Computed values

With crystal optics for second-harmonic generation (r2SCAN's bands, shifted to HSE06's gap), we obtain for monoclinic V2Ta2SrO11 (space group Cm, No. 8) (wavelength: 1064) a spatial walk-off in the optimum phase-matching direction for SHG of 1064 nm light of 3.8 deg, a birefringence at 1064 nm of 0.122 and a minimum phase-matchable second-harmonic wavelength λ_SH of 366 nm. Calculations on LiTlHPO3 (space group C2) (wavelength: 1064) with crystal optics for second-harmonic generation (r2SCAN+rVV10's bands, shifted to HSE06's gap) yield a spatial walk-off in the optimum phase-matching direction for SHG of 1064 nm light of 0.9 deg, a birefringence at 1064 nm of 0.045 and a minimum phase-matchable second-harmonic wavelength λ_SH of 473 nm. Calculations on tetragonal V2HgTeO8 (space group P-4, No. 81) (wavelength: 1064) with crystal optics for second-harmonic generation (r2SCAN's bands, shifted to HSE06's gap) yield a spatial walk-off in the optimum phase-matching direction for SHG of 1064 nm light of 3.7 deg, a birefringence at 1064 nm of 0.111 and a minimum phase-matchable second-harmonic wavelength λ_SH of 393 nm. Calculations on triclinic metaboric acid (HBO2) (space group P1, No. 1) (wavelength: 1064) with crystal optics for second-harmonic generation (r2SCAN's bands, shifted to HSE06's gap) yield a spatial walk-off in the optimum phase-matching direction for SHG of 1064 nm light of 1.1 deg, a birefringence at 1064 nm of 0.030 and a minimum phase-matchable second-harmonic wavelength λ_SH of 260 nm.